- trigonal TiO₂ [P3₂21], +0.8% (0001) biaxial strain: PW91 theoretical band gap 3.33 eV [expt.: unstrained TiO2 (phase not stated): band gap 3.0 eV (298 K)]
- hexagonal ordered NbAs₀.₅P₀.₅ [P6̄m2]: DFT (PBEsol) density 7.418 g/cm³, mean distance to the nearest neighbour 2.545 Å, lattice constant a 3.330 Å, lattice constant c 6.798 Å, mean distance from the Nb site to its 6 nearest neighbours 2.567 Å
- orthorhombic Ba₃HfTi₂O₉ [Amm2]: SCAN (remark: doubtful) hole mass (harmonic mean over directions) 1.460 m_e
- monoclinic In₂GaPAs₂ [Cm]: HSE06+D4 theoretical smallest direct gap 0.994 eV
- monoclinic ordered CoGe₀.₅Si₀.₅ [P2₁], uniaxial [001] strain of +2.4%, laterally clamped: r2SCAN meta-GGA lowest optical phonon at the zone centre (negative if imaginary) 113.4 cm⁻¹
- Zr3Hf5Si8 [Pmm2], at 2 GPa: DFT (PBE) lattice constant a 3.897 Å, lattice constant b 7.533 Å, lattice constant c 9.650 Å, density 8.153 g/cm³, mean distance to the nearest neighbour 2.715 Å, mean distance from the Hf site to its first shell of neighbours 2.944 Å
- hexagonal BaHfNi₄Al₆ [P6/mmm], uniaxial [11̄00] strain of -3%: MACE-MPA-0 (machine-learned potential) energy relative to the unstrained cell 5.522 meV/atom, uniaxial stress, positive in tension -3.752 GPa
- tetragonal LaTiO₂S [P4/mmm]: WC density of states within about 0.2 eV of the Fermi level 0.393 states/eV per atom
- BaFe2ZrO6 [R3]: HSE06 hybrid DFT theoretical smallest direct gap 3.533 eV, largest spin moment on one atom 4.117 μB
- monoclinic ordered In₀.₂₅Ga₀.₂₅Al₀.₅N [Cm], uniaxial [010] strain of -1.2%: DFT (PBEsol) lattice constant a 11.91 Å, lattice constant b 3.187 Å, lattice constant c 5.627 Å, density 5.185 g/cm³, mean distance to the nearest neighbour 1.925 Å, shortest distance from Ga to its first shell of neighbours 1.921 Å
- trigonal ordered Si₀.₅Sn₀.₅ [P3̄m1]: DFT (PBE) volume 27.6 Å³/atom
- InGa2AsSb2 [Cm], +1.6% uniaxial strain along [100]: MACE-MPA-0+D3(BJ) (machine-learned potential) volume 28.8 Å³/atom
- ZrSn₃S₈, nanosheet: WC ionization potential 6.62 eV
- rhombohedral HgCuTa₂O₆ [R32]: DFT (PBE) theoretical band gap 0.00 eV
- trigonal MgCd₅S₆ [P3m1]: HSE06@PBE theoretical band gap 2.32 eV
- NiAs-type TiSb, starting from the P63/mmc structure: SCAN density of states within about 0.2 eV of the Fermi level 0.826 states/eV per atom, mean Fermi velocity 2.670 10⁵ m/s